A 2D slab of WSeTe (bilayer, 180° twist, Te on top of W) was studied in DFT (LDA) (remark: doubtful), where its VBM depth below vacuum equals 5.3 eV. Within DFT-r2SCAN, a 2D slab of ordered GaSe₀.₅S₀.₅ (2L, parallel, top-layer Se over bottom-layer S) (remark: doubtful) is found to have a VBM depth below vacuum of 6.3 eV. A 2D slab of SbBiSeTe₂ (bilayer, 180° twist, Te on top of Se) was studied in DFT-HSE06 (remark: doubtful), where its VBM depth below vacuum equals 5.0 eV. Within r2SCAN+rVV10+SOC, a 2D slab of WS₂ (bilayer, 0° twist, S atop S) is found to have a VBM depth below vacuum of 5.7 eV.